Calculated properties

TaAs (I41md), Cd substituting for Ta, 1 in 18; HSE06 (remark: doubtful: it includes the strain energy of another functional's geometry); ΔE_sub: 3.86 eV
B2Co3Lu (P6/mmm), Y atom occupying a Lu lattice site, 1 of 6 replaced; OFR2 (remark: doubtful: it includes the strain energy of another functional's geometry); ΔE_sub: 0.23 eV